Compound & Symmetry & System & Functional & Remark & Result & lab value \\
\hline
CaPbTi₂O₆ & Pmm2, no. 25 & - & PBE & - & theoretical VBM–CBM gap 2.32 eV & - \\
Mn₄CoP & P4/mcc, no. 124 & - & PBE & - & average nearest-neighbor distance 2.218 Å; lattice parameter along the a axis 5.349 Å; unit cell dimension c 4.552 Å; mean bond length between the Mn site and its 15 nearest neighbours 2.650 Å & - \\
PtCoNi₂B₂ & Fmm2, no. 42 & - & MACE-MPA-0 (machine-learned potential) & - & minimum optical phonon frequency ω_min at the Γ point (imaginary modes negative) 82.17 cm-1 & - \\
Cs2NaAlCl6 & Fm-3m & -1% biaxial strain in the (001) plane & SevenNet-l3i5 (machine-learned potential) & - & strain energy Es 0.650 meV/atom; mean in-plane stress (negative in compression) -0.372 GPa & - \\
HgCuAs & P4/nmm, no. 129 & at 6 GPa & vdW-DF-C09 & - & density of states within about 0.2 eV of the Fermi energy 0.331 states/eV per atom & - \\
Sc₅BN₆ & R32, no. 155 & - & PBE & doubtful: it includes the strain energy of another functional's geometry & formation energy from the elements -1.49 eV/atom & - \\
ordered Nb₀.₂₅Ta₀.₇₅P & Pm, no. 6 & +2.4% strain applied along the [100] axis & LDA & - & density of states within about 0.2 eV of the Fermi energy 0.444 states/eV per atom & - \\
NaLi₂CuZrSe₄ & P4̄2m, no. 111 & - & HSE06 & - & theoretical lowest direct bandgap 3.407 eV & - \\
GaF₃ & R3̄c, no. 167 & in the AlF₃ lattice & HSE06@PBE & - & theoretical lowest direct bandgap 7.268 eV & unstrained GaF3 (R-3c): band gap 9.8 eV \\
Sr₂TiBiO₆ & P4/mmm, no. 123 & in the Sr₂TiNbO₆ lattice & PBEsol & - & density of states within about 0.2 eV of the Fermi energy 0.084 states/eV per atom & - \\
Li2NiO2 & Immm & - & PBEsol & - & theoretical lowest direct bandgap 1.022 eV & - \\
NbMoCo₄ & F4̄3m, no. 216 & - & r2SCAN & - & average volume per atom 12.1 Å^3/atom & - \\
Cd₂SnO₄ & Imma, no. 74 & in the Zn₂SnO₄ lattice & HSE06@PBE & - & theoretical lowest direct bandgap 2.422 eV & - \\
ordered MoS₁.₇₅Se₀.₂₅ & Cm, no. 8 & - & WC & - & hole effective mass (harmonic mean over directions) 0.746 m₀ & - \\
Pt₅Pd₃Si₈ & Pm, no. 6 & at 4.5 GPa & LAK & - & density of states within about 0.4 eV of the Fermi energy 0.227 states/eV per atom & - \\
GaAl₅As₆ & Pmm2, no. 25 & +1% strain applied along the [010] axis & PBEsol & - & lattice parameter along the a axis 4.016 Å; b lattice parameter 12.18 Å; unit cell dimension c 5.643 Å; density ρ 3.936 g/cm³; average nearest-neighbor distance 2.459 Å; shortest As nearest-neighbour distance 2.458 Å & - \\